According to r²SCAN+rVV10, AgGaS2 (Pna21) has a G of 20 GPa and a Young's modulus of 55 GPa. Measurements on AgGaS2 (I-42d) find a shear modulus of 19 GPa and a Young's modulus of 52 GPa.
At the r2SCAN level, Al2PdNi (P4/mmm) shows a G of 71 GPa and a Young's modulus of 187 GPa.
At the r2SCAN level, GaPbF5 (P212121) shows a G of 24 GPa and a Young's modulus of 61 GPa.
At the r2SCAN level, D023 MnPd3 (I4/mmm) shows a G of 55 GPa and a Young's modulus of 149 GPa.
At the r²SCAN+U level, columbite-type nickel(II) metavanadate shows a G of 75 GPa and a Young's modulus of 196 GPa.
At the r²SCAN+rVV10 level, ordered Ga0.25Al0.75Sb (P-43m) shows a G of 33 GPa and a Young's modulus of 82 GPa.
At the r2SCAN level, Sc2As (I4/mmm) shows a G of 57 GPa and a Young's modulus of 140 GPa.
At the r2SCAN level, AlPtMgLi (F-43m) shows a G of 54 GPa and a Young's modulus of 137 GPa.
At the r²SCAN+rVV10 level, dicesium tin hexaiodide double perovskite shows a G of 7 GPa and a Young's modulus of 19 GPa.
At the r2SCAN level, HfYSb (I4/mmm) shows a G of 49 GPa and a Young's modulus of 123 GPa.
According to r2SCAN, TcWTa14Ba8O48 (P312) has a G of 39 GPa and a Young's modulus of 102 GPa.
According to r2SCAN, Cu2La2SrO6 (I4/mmm) has a G of 72 GPa and a Young's modulus of 184 GPa.
At the r2SCAN level, V2TiC2 (Fddd) shows a G of 109 GPa and a Young's modulus of 278 GPa.
At the r2SCAN level, AuPt4Pd (C2/m) shows a G of 51 GPa and a Young's modulus of 141 GPa.
According to r²SCAN+rVV10, SnAgLa3S7 (P63) has a G of 32 GPa and a Young's modulus of 82 GPa.
At the r2SCAN level, Mo3Sb (Pm-3n) shows a G of 103 GPa and a Young's modulus of 270 GPa.
At the r2SCAN level, GaRhMo6 (Pm-3) shows a G of 114 GPa and a Young's modulus of 299 GPa.
According to r²SCAN+rVV10, InLa3Te2 (Immm) has a G of 27 GPa and a Young's modulus of 70 GPa.
At the r2SCAN level, Pt2AcAs2 (Pnma) shows a G of 37 GPa and a Young's modulus of 100 GPa.
At the r2SCAN level, ZrHf2O6 (Pca21) shows a G of 114 GPa and a Young's modulus of 292 GPa.
At the r2SCAN level, NaLaYAl7C7 (P3m1) shows a G of 87 GPa and a Young's modulus of 211 GPa.
At the r2SCAN level, MnCdZn14Ge16As24P8 (P1) shows a G of 44 GPa and a Young's modulus of 110 GPa.
According to r2SCAN, Si2AsH4 (R-3) has a G of 3 GPa and a Young's modulus of 7 GPa.
According to r2SCAN, Al6Be8Mg3Si2N16 (P-3m1) has a G of 142 GPa and a Young's modulus of 341 GPa.
According to r²SCAN+rVV10, V5PtF24 (P-1) has a G of 25 GPa and a Young's modulus of 60 GPa.
At the r²SCAN+rVV10 level, MgTlLiNaSbSe4 (R3m) shows a G of 21 GPa and a Young's modulus of 54 GPa.
According to PBEsol, rock salt stannous selenide (Fm-3m) has a G of 32 GPa and a Young's modulus of 81 GPa. In experiments on SnSe (α, Pnma), the shear modulus is 16 GPa and the Young's modulus is 39 GPa.
According to r²SCAN+U, Mo5RbO8 (C2/m) has a G of 41 GPa and a Young's modulus of 107 GPa.
At the r²SCAN+U+rVV10 level, CuLiO2 (C2/m) shows a G of 49 GPa and a Young's modulus of 123 GPa.
At the r2SCAN level, Ta3NaN4 (P-3m1) shows a G of 119 GPa and a Young's modulus of 299 GPa.
At the r2SCAN level, vimsite (calcium metaborate dihydrate) shows a G of 42 GPa and a Young's modulus of 106 GPa.
According to r2SCAN, Ti3CO2 (Fddd) has a G of 133 GPa and a Young's modulus of 334 GPa.